{"formula": "rhombohedral AgPd3Te6", "sg": "R3", "xc": "r2SCAN+rVV10", "width of hyperbolic range [eV]": 0.00, "mean interband ε2 from 800 to 2500 nm": 52}
{"formula": "monoclinic Fr2US3", "sg": "C2/m", "xc": "DFT-HSE06", "theoretical band gap [eV]": 2.47}
{"formula": "monoclinic C32H32N2O4Zn", "sg": "C2", "xc": "r2SCAN+rVV10", "electron density of states mass [m_e]": 9.1, "effective density of conduction states at 300 K [per cm³]": 6.9e+20, "distance to the next conduction band [eV]": 0.07, "hole mass [m_e]": 14, "hole density of states mass [m_e]": 9.4, "effective density of valence states at 300 K [per cm³]": 7.2e+20}
{"formula": "CrV2Te3Se", "sg": "Cm", "xc": "DFT-r2SCAN", "bulk over shear modulus": 1.68, "longitudinal sound speed [km/s]": 4.19, "transverse sound speed [km/s]": 2.41, "mean sound speed [km/s]": 2.68, "Debye temperature [K]": 279, "minimum lattice thermal conductivity [W/(m K)]": 0.61}
{"formula": "monoclinic Hf2TiS6", "sg": "C2/m", "xc": "r2SCAN+rVV10", "field gradient Vzz (Hf) [×10²¹ V/m²]": -3.24, "field gradient's asymmetry (Hf)": 0.38, "quadrupole coupling size (Hf) [MHz]": 264, "highest NQR line (Hf) [MHz]": 55.8, "field gradient Vzz (Ti) [×10²¹ V/m²]": -1.54, "field gradient's asymmetry (Ti)": 0.02}
{"formula": "triclinic C15H15F2N3O4S", "sg": "P-1", "xc": "r2SCAN+rVV10", "energy above hull [meV/atom]": 330, "cohesive energy [eV/atom]": 4.81, "density [g/cm³]": 1.59}
{"formula": "MgV2O4", "sg": "P1", "xc": "r2SCAN+U", "shear modulus [GPa]": 70.8, "Young's modulus [GPa]": 188, "Poisson ratio": 0.32, "density [g/cm³]": 4.22, "hydrostatic bulk modulus [GPa]": 178, "universal anisotropy index": 0.45, "measured": "MgV2O4 (magnesiocoulsonite, spinel, Fd-3m): density 4.31 g/cm³ (natural mineral)"}
{"formula": "cubic Y2C", "sg": "Fd-3m", "xc": "DFT-r2SCAN", "remark": "metallic, and in good metals electrons carry most of the heat", "bulk over shear modulus": 1.77, "longitudinal sound speed [km/s]": 5.04, "transverse sound speed [km/s]": 2.86, "mean sound speed [km/s]": 3.18, "Debye temperature [K]": 333, "minimum lattice thermal conductivity [W/(m K)]": 0.74}
{"formula": "monoclinic Co5O8", "sg": "C2", "xc": "r2SCAN+U", "bulk over shear modulus": 2.28, "longitudinal sound speed [km/s]": 6.97, "transverse sound speed [km/s]": 3.67, "mean sound speed [km/s]": 4.10, "Debye temperature [K]": 569, "minimum lattice thermal conductivity [W/(m K)]": 1.7}
{"formula": "trigonal Li2IBr", "sg": "P3m1", "xc": "r2SCAN+rVV10", "theoretical least direct gap with spin-orbit coupling [eV]": 4.33}
{"formula": "tetragonal Pt2AuZn3", "sg": "P4/mmm", "xc": "DFT-r2SCAN", "shear modulus [GPa]": 48.3, "Young's modulus [GPa]": 132, "Poisson ratio": 0.37, "density [g/cm³]": 14.8, "hydrostatic bulk modulus [GPa]": 168, "universal anisotropy index": 0.44}
{"formula": "monoclinic La7Mg3Rh2", "sg": "Cm", "xc": "DFT-r2SCAN", "mean Bader charge (La) [e]": 0.72, "mean Bader charge (Mg) [e]": -0.40, "mean Bader charge (Rh) [e]": -1.94}
{"formula": "tetragonal MgPt7Bi2P2", "sg": "I4/mmm", "xc": "DFT-r2SCAN", "interband ε2 (0.5 eV)": 84, "interband ε2 (0.75 eV)": 53, "interband ε2 (1 eV)": 41, "interband ε2 (1.25 eV)": 35, "interband ε2 (1.5 eV)": 36, "interband ε2 (2 eV)": 30}
{"formula": "monoclinic SrLaAgSe3", "sg": "P21/m", "xc": "DFT-r2SCAN", "r2SCAN gap without the coupling [eV]": 1.55}
{"formula": "triclinic Mn12O7F17", "sg": "P1", "xc": "r2SCAN+U shifted to the HSE06 gap", "theoretical onset above band gap [eV]": 0.15, "onset of direct absorption at 10 per μm [eV]": 1.34, "efficiency of an ideal solar cell 0.5 μm thick by direct absorption [%]": 28.8}
{"formula": "hexagonal KCoCl3", "sg": "P63/mmc", "xc": "r2SCAN+U", "quadrupole coupling size (Co) [MHz]": 87.8, "highest NQR line (Co) [MHz]": 18.8, "field gradient Vzz (Cl) [×10²¹ V/m²]": -7.49, "field gradient's asymmetry (Cl)": 0.35, "quadrupole coupling size (Cl) [MHz]": 14.8, "highest NQR line (Cl) [MHz]": 7.54}
{"formula": "half-Heusler YAuSn", "sg": "F-43m", "xc": "DFT-r2SCAN", "bulk over shear modulus": 1.94, "longitudinal sound speed [km/s]": 4.10, "transverse sound speed [km/s]": 2.26, "mean sound speed [km/s]": 2.52, "Debye temperature [K]": 257, "minimum lattice thermal conductivity [W/(m K)]": 0.56}
{"formula": "trigonal Ac2PH2I", "sg": "P-3m1", "xc": "r2SCAN with spin–orbit coupling", "valence spin splitting [meV]": 0.00, "valence spin splitting coefficient α [eV Å]": 0.00, "conduction spin splitting [meV]": 0.00, "conduction spin splitting coefficient α [eV Å]": 0.00}
{"formula": "monoclinic Ag3SAt", "sg": "P21", "xc": "r2SCAN+rVV10", "formation energy [eV/atom]": -0.10}
{"formula": "YbMgGa4", "sg": "P-6m2", "xc": "DFT-r2SCAN", "interband ε2 (3 eV)": 25, "interband ε2 (5 eV)": 6.9}
{"formula": "tetragonal YSc2AgC", "sg": "P4/mmm", "xc": "DFT-r2SCAN", "permittivity at 633 nm (ε1)": 6.6, "permittivity at 633 nm (ε2)": 14}
{"formula": "Ba6Mg5Ag", "sg": "Cmmm", "xc": "DFT-r2SCAN", "mean interband ε2 from 800 to 2500 nm": 19}
{"formula": "tetragonal ScMgAg", "sg": "I4mm", "xc": "DFT-r2SCAN", "mean Bader basin volume (Sc) [Å³]": 15.2, "mean Bader basin volume (Mg) [Å³]": 15.2, "mean Bader basin volume (Ag) [Å³]": 31.4}
{"formula": "monoclinic CuSb(PO4)2", "sg": "P21/m", "xc": "DFT-r2SCAN", "elastic constant (C44) [GPa]": 35.7, "elastic constant (C55) [GPa]": 33.1, "elastic constant (C66) [GPa]": 22.6, "elastic constant (C15) [GPa]": -0.6, "elastic constant (C25) [GPa]": 14.6, "elastic constant (C35) [GPa]": 15.2}
{"formula": "rhombohedral Sc2NSe", "sg": "R-3m", "xc": "DFT-r2SCAN", "width of hyperbolic range [eV]": 0.17, "mean interband ε2 from 800 to 2500 nm": 3.7}
{"formula": "orthorhombic BaNi2P4", "xc": "DFT-r2SCAN", "absorption of a small sphere in water (400 to 700 nm) [μm²/μm³]": 16, "absorption of a small sphere in water (700 to 1350 nm) [μm²/μm³]": 8.1}
{"formula": "orthorhombic HgZnTe2", "sg": "Pna21", "xc": "r2SCAN+rVV10", "electrons per atom (filled shells, Te 5p)": 4.9, "band centre from the valence band top (filled shells, Te 5p) [eV]": -2.49}
{"formula": "Hf4PtAl", "sg": "I422", "xc": "DFT-r2SCAN", "elastic constant (C11) [GPa]": 180, "elastic constant (C12) [GPa]": 127, "elastic constant (C13) [GPa]": 110, "elastic constant (C33) [GPa]": 186, "elastic constant (C44) [GPa]": 43.8, "elastic constant (C66) [GPa]": 10.5}
{"formula": "monoclinic LaV(PO4)2", "sg": "C2/m", "xc": "r2SCAN+U", "mean Bader charge (La) [e]": 2.31, "mean Bader charge (V) [e]": 2.09, "mean Bader charge (P) [e]": 3.90, "mean Bader charge (O) [e]": -1.53}
{"formula": "TlIn2NpI6", "sg": "R3", "xc": "r2SCAN+rVV10", "magnetisation [T]": 0.10}
{"formula": "cubic Y2Pd21Si6", "sg": "Fm-3m", "xc": "DFT-r2SCAN", "nearest neighbours (Pd–Si) [Å]": 2.37, "nearest neighbours (Pd–Pd) [Å]": 2.67, "nearest neighbours (Y–Pd) [Å]": 2.82}
{"formula": "Pt3Sb", "sg": "I4/mmm", "xc": "DFT-r2SCAN", "absorption of a small sphere in water (400 to 700 nm) [μm²/μm³]": 8.4, "absorption of a small sphere in water (700 to 1350 nm) [μm²/μm³]": 1.9}